First-principles data

We ran HSE on a Sb-on-Se substitution in Hg2SeTe in P-4m2, no. 115 (substitution level 1/8) (remark: doubtful: it includes the strain energy of another functional's geometry) and found that its substitution energy is 1.38 eV.